Computed values

[r²SCAN] Sr3Ga2P4 (C2/c): lattice constant a = 13.21 Å, lattice constant b = 10.22 Å, lattice constant c = 6.659 Å
[r2SCAN+SOC] Mg4La5Al (P4/mmm, tetragonal): density of states within about 0.2 eV of the Fermi level = 0.996 states/eV per atom
[LDA] ordered Cd0.375Hg0.625Se (Pm, monoclinic), Bi_Cd (site 1 of 3), 1 in 6 (remark: doubtful: it includes the strain energy of another functional's geometry): substitution energy = 1.7 eV
[r²SCAN] Ti5NiGa4 (P4/mmm), (101) surface, 11.0 Å film: mean distance to the nearest neighbour = 2.662 Å, distance between the film's outermost nuclei = 10.38 Å, shortest distance between two atoms = 2.495 Å
[GGA-PBEsol] Li2ZnGeSe4 (Pc), Na substituting for Li (site 1 of 2), 1 in 8: substitution energy = 0.4 eV
[EAM (force field)] TaMo6 (R-3, rhombohedral): bulk modulus = 256 GPa
[GGA-PBEsol] ScPtZn (Cmcm, orthorhombic), neutral Zn_i, 36-atom cell, from the pure elements: defect formation energy = 1.3 eV
[GGA-PBEsol] YAgSSe (P21, monoclinic): lattice constant a = 4.175 Å, lattice constant b = 6.525 Å, lattice constant c = 6.524 Å
[GGA-PBEsol] MgLa2 (P4/mmm, tetragonal), (110) facet, 7.9 Å film: density of states within about 0.2 eV of the Fermi level = 1.182 states/eV per atom
[PET-OMat-S (machine-learned potential)] Li2HfZr3N6 (Cm): energy of formation = -1.5 eV/atom
[LDA] MgCo4Ge6 (I-42m), (001) surface, 4.3 Å film (remark: doubtful: it includes the strain energy of another functional's geometry): surface energy = 1.8 J/m2
[LDA] MoPd3 (I4/mmm, tetragonal), neutral Mo_Pd (site 2 of 2), 36-atom cell, Mo-rich (remark: doubtful: it includes the strain energy of another functional's geometry): defect formation energy = 0.5 eV